Simulation summary

crystal, space group, case, theory, remark, result
α-quartz SiO2, P3221, "F on O's site next to Mg on Si's site, net spin 0 μB at charge +1 and 1 μB at charge 0", DFT-r2SCAN, it has rearranged away from the named sites; the spin is unsure; one charge would lose its carrier to a band, mass-weighted displacement ΔQ between charge states +1 and 0 13.29 amu^½ Å; largest shift in atomic position between the relaxed +1 and 0 charge states 1.53 Å
"conversion of surface-bound Rh(N,N′-dimethylacetamidinato)(CO)2 into Rh(CH3NC(CH3)NCH2)(CO)2* and an adsorbed H atom on a (111) rhodium surface with 10.2 coadsorbed Si atoms per nm²", -, "1.57 nm² cell, Me-amd: N,N'-dimethylacetamidinate", r2SCAN+rVV10//rev-vdW-DF2, the same calculation in rev-vdW-DF2 missed its lab check on clean surfaces' barriers; the slab's lower magnetic state isn't used, E_TS − E(gas-phase reactant) -2.58 eV